Simulation summary

Within one-shot HSE06 on r²SCAN+rVV10 orbitals and geometries, a free-standing (111) film of 5 cation layers cut from polar orthorhombic (Pca21) Hf0.5Zr0.5O2 (polar axis c, Hf and Zr in alternate planes, with 6 H2O taken up on each face per 45 Å² cell) (remark: the same calculation in r2SCAN+rVV10 missed its lab check; includes the effect of the field from its faces' net charge) is found to have an energy change from the bare film (per H2O taken up, negative if favorable) of -0.816 eV.